Simulation summary

Formula	Space group	Method	Remark	Energy of mixing from In3GaO6 and Al3GaO6 in the R3 structure [meV/atom]
AlIn2GaO6	R3	LAK	doubtful: it includes the strain energy of another functional's geometry	32.03
Al2InGaO6	R3	PBEsol	doubtful: it includes the strain energy of another functional's geometry	24.29